Simulation summary

1. AgMnTiSe4 (Imma): PBEsol+DMFT largest screened d-shell local moment in the paramagnetic phase 3.742 Bohr magnetons, highest instantaneous on-site magnetic moment of the d electrons 3.892 Bohr magnetons
2. CuInTlCl₂Br₂ (I4mm, #107): PBEsol+DMFT largest screened d-shell local moment in the paramagnetic phase 0.003 Bohr magnetons, highest instantaneous on-site magnetic moment of the d electrons 0.150 Bohr magnetons, mass enhancement factor 1.000
3. MoCs₂Br₅I (I4mm, #107): PBEsol+DMFT largest screened d-shell local moment in the paramagnetic phase 1.914 Bohr magnetons, highest instantaneous on-site magnetic moment of the d electrons 2.361 Bohr magnetons, mass enhancement factor 3.129
4. Pd₆YSb (P4/mmm, #123): PBEsol+DMFT largest screened d-shell local moment in the paramagnetic phase 0.021 Bohr magnetons, highest instantaneous on-site magnetic moment of the d electrons 0.682 Bohr magnetons, mass enhancement factor 1.026
5. tetragonal PdF₂, started as Pnnm: PBEsol+DMFT largest screened d-shell local moment in the paramagnetic phase 1.854 Bohr magnetons, highest instantaneous on-site magnetic moment of the d electrons 1.894 Bohr magnetons
6. MnNaCs₂H₆ (P3̄m1, #164), -1.5% biaxial strain in the (0001) plane: PBEsol+DMFT largest screened d-shell local moment in the paramagnetic phase 2.246 Bohr magnetons, highest instantaneous on-site magnetic moment of the d electrons 2.524 Bohr magnetons
7. MnTlAgTe₂ (F222, #22): PBEsol+DMFT largest screened d-shell local moment in the paramagnetic phase 4.783 Bohr magnetons, highest instantaneous on-site magnetic moment of the d electrons 4.807 Bohr magnetons
8. Mo3S2Te4 (P3m1): PBEsol+DMFT largest screened d-shell local moment in the paramagnetic phase 0.160 Bohr magnetons, highest instantaneous on-site magnetic moment of the d electrons 1.827 Bohr magnetons, mass enhancement factor 1.150
9. CuPt₄Ni₃ (P4/mmm, #123), +3% uniaxial strain along [001], other dimensions held: PBEsol+DMFT largest screened d-shell local moment in the paramagnetic phase 0.367 Bohr magnetons, highest instantaneous on-site magnetic moment of the d electrons 1.064 Bohr magnetons, mass enhancement factor 1.583
10. Zn₃Ni₄Fe (P4/mmm, #123), +2% biaxial strain in the (001) plane: PBEsol+DMFT largest screened d-shell local moment in the paramagnetic phase 2.380 Bohr magnetons, highest instantaneous on-site magnetic moment of the d electrons 2.659 Bohr magnetons
11. MoMgF₆ (Fm3̄m, #225): PBEsol+DMFT largest screened d-shell local moment in the paramagnetic phase 1.867 Bohr magnetons, highest instantaneous on-site magnetic moment of the d electrons 2.087 Bohr magnetons
12. NbO (Pm3̄m, #221): PBEsol+DMFT largest screened d-shell local moment in the paramagnetic phase 0.123 Bohr magnetons, highest instantaneous on-site magnetic moment of the d electrons 1.580 Bohr magnetons, mass enhancement factor 1.133
13. AuCo₃N (P4̄m2, #115): PBEsol+DMFT (remark: not the ground state) largest screened d-shell local moment in the paramagnetic phase 0.898 Bohr magnetons, highest instantaneous on-site magnetic moment of the d electrons 1.617 Bohr magnetons, mass enhancement factor 2.942
14. W₄VS₆Se₄ (P3m1, #156): PBEsol+DMFT largest screened d-shell local moment in the paramagnetic phase 0.618 Bohr magnetons, highest instantaneous on-site magnetic moment of the d electrons 1.932 Bohr magnetons, mass enhancement factor 1.297
15. VTiSTe₃ (P3m1, #156), on the lattice of TiTaSTe3: PBEsol+DMFT largest screened d-shell local moment in the paramagnetic phase 1.599 Bohr magnetons, highest instantaneous on-site magnetic moment of the d electrons 2.296 Bohr magnetons, mass enhancement factor 2.669
16. AlMn₂B₂ MAB phase, +2.4% biaxial strain in the (100) plane: PBEsol+DMFT largest screened d-shell local moment in the paramagnetic phase 0.564 Bohr magnetons, highest instantaneous on-site magnetic moment of the d electrons 1.913 Bohr magnetons, mass enhancement factor 1.718